{"formula": "trigonal In3BN3P", "sg": "#156", "xc": "r2SCAN", "lowest q = 0 optical phonon frequency ν_opt (minus sign if imaginary) [cm⁻¹]": 59.41}